α-quartz silicon(IV) oxide, point defect B(i), charge +2, spin 1/2, about C1 symmetry, nucleus: B with 3 O at 1.48 to 1.54 Å and 1 Si at 2.33 Å, part of the defect and with the most spin by r2SCAN on HSE06 geometries (remark: this charge is never the stable one; in a test radical the isotropic part was over 25% off the all-electron value) -> isotropic ¹¹B hyperfine coupling a 698 MHz, axial ¹¹B hyperfine coupling b (A∥ = a + 2b) 42.0 MHz
h-boron nitride, point defect v(B), at the measured lattice, charge -2, spin 1/2, about Cs symmetry, nucleus: B with 3 N at 1.43 to 1.45 Å, 3.78 Å from the atom with the most spin, mean of 2 alike by HSE06 (remark: in a test radical the isotropic part was over 25% off the all-electron value) -> isotropic ¹¹B hyperfine coupling a 2.02 MHz, axial ¹¹B hyperfine coupling b (A∥ = a + 2b) 0.53 MHz